Calculated properties

crystal & symmetry & case & method & mean atomic volume [A^3/atom] \\
\hline
Ge5SiC4 & Imm2 & at 9 GPa & SevenNet-l3i5 (machine-learned potential) & 12.8 \\
C$_{6}$H$_{18}$Cr$_{2}$N$_{12}$ & R$\bar{3}$ & - & rVV10 & 10.2 \\